## Ru(0001) with one hcp-bound O atom per four top-layer Ru atoms (2×2 periodicity), surface Ru atom (bonded to 2 H and 9 Ru, and to Si of the adsorbate; 1.0 Å below the adsorbate-free surface's top heavy atom) beside reacted SiH3Cl (split into ClHSi (on O and Ru) and 2 × H (on Ru)), coverage 0.99 per nm²
RPBE ΔSCF on r2SCAN+rVV10 geometries results
remark: its lab check passed, but had no case like this; other products may be lower
Ru 3d5/2 core-electron binding energy (CEBE) from E_F on a scale anchored to one measured line: 279.81 eV
Ru 3d5/2 chemical shift referenced to the substrate's own Ru 3d5/2 line: -0.19 eV

## transition state 1 in the aqueous-phase Ga–P scission of the GaP model cluster GaCl₂(H₂O)-PH₂ by HF, 3 further explicit waters, etchant at 1 mol/L, a path on which the metal first binds the new group; at this point: Ga-F forms and H transfer
ωB97M-V/SMD//B3LYP-D4 results
Wiberg bond order between the central Ga and the leaving P: 0.94
IAO-derived charge of the gallium center: 0.77 e
IAO charge on the leaving P: -0.20 e
Wiberg bond order of the Ga–F bond being formed: 0.23

## NiSi(010) slab with one B atom substituted at the Si site 5.0 Å below its Ni/Si-terminated surface, axes b < a < c
r2SCAN+rVV10 on rescaled rev-vdW-DF2 geometries results
remark: the same calculation in rev-vdW-DF2 missed its lab check on pure metals
energy change on replacing one silicon atom with boron drawn from gaseous BH₃ less 3/2 H₂, the removed atom going to solid silicon: 0.20 eV

## ordered Hf₀.₅Zr₀.₅O₂ in Pc, lanthanum on the hafnium site, polar orthorhombic phase, Hf and Zr in alternate (001) planes, charge +2, spin 3/2, about C1 symmetry, nucleus: Hf with 7 O at 2.01 to 2.20 Å, 2.19 Å from the atom with the most spin
DFT-HSE06 results
remark: a lower, rearranged state exists; the defect's images may have set the spin's place; the isotropic part lacks core polarization
smallest-magnitude principal value of the ¹⁷⁷Hf hyperfine tensor: -10.2 MHz
principal component of A(¹⁷⁷Hf) with the second-largest magnitude: -10.4 MHz
¹⁷⁷Hf A-tensor eigenvalue of largest magnitude: -11.1 MHz

## BBB* → B2* + B* on Co/Si-terminated CoSi(100)
r2SCAN+rVV10//rev-vdW-DF2 results
remark: the same calculation in rev-vdW-DF2 missed its lab check; the surface itself rearranges; an adsorbed atom has sunk below the surface; the saddle has no imaginary mode on a rigid slab; the slab's lower magnetic state isn't used
forward activation barrier from the adsorbed reactant: 1.05 eV

## OH-terminated amorphous SiO₂ (4.1 OH nm⁻²), C atom (in a molecule with no bond to the surface; bonded to H, 2 C and Zr; one of 5 alike) of intact adsorbed ZrCp(NMe2)3, coverage 0.69 per nm²
r2SCAN on r2SCAN+rVV10 geometries results
remark: one small patch, and a learned potential made the glass; the surface is metastable, as it has a lower form; at best metastable, as a reacted form is lower
atoms-in-molecules (AIM) charge on C in the ground state: -0.14 e
q_Bader(C) with the core hole (hole charge included): -1.26 e
extra electrons in the adsorbate's Bader volumes with the core hole relative to the ground state (overestimate of charge transfer): 0.06
highest minus lowest initial-state C 1s core-level shift (CLS) among like atoms: 0.07 eV

## NiAl(110) slab with one S atom substituted at the Ni site 2.1 Å below its Al/Ni-terminated surface
r2SCAN+rVV10 on rescaled rev-vdW-DF2 geometries results
remark: the same calculation in rev-vdW-DF2 missed its lab check on pure metals
E_f(S_Ni) referenced to H₂S(g) − H₂(g) and to FM bulk Ni: 2.16 eV
energy of the impurity at this site relative to the same kind of site 4.2 Å deep (negative means more stable here): -0.65 eV

## self-standing TiO₂(100) film of 3 cationic layers derived from the bulk brookite structure, indexed on a 9.2 × 5.4 × 5.1 Å cell, bare
r2SCAN on r2SCAN+rVV10 geometries results
remark: not checked against measurements
surface energy γ (mean of both faces): 1.14 J/m2
absolute value of the vacuum-level discontinuity across the film: 0.18 eV